When TaNbNi$_2$Si$_2$ [Pmn2$_1$] is calculated with WC (remark: doubtful: it includes the strain energy of another functional's geometry), the enthalpy of mixing ΔH$_{mix}$ from the Pnma end members NbNiSi and TaNiSi is -1.309 meV per atom.